Calculated properties

compound; symmetry; case; method; result
FeMnBr4; R-3m, No. 166; S-for-Br substitution (next to 3 Mn), 1-in-16 replacement; rVV10; "density of states within about 0.4 eV of the Fermi level 0.602 states/eV per atom; spin polarisation near the Fermi level -41.52 %; net spin moment of the cell 35.16 μB; largest spin moment on one atom 4.487 μB"
B2 InY; -; Hf-for-Y substitution, 1-in-16 replacement; DFT-PBEsol; substitution energy 1.28 eV
Bi3AuNi; P2_1/m, No. 11; -; DFT-HSE06; volume 24.7 Å³ per atom
Sn2VNb4; R-3m, No. 166; -; DFT (LDA); magnetic moment 0.14 μB per atom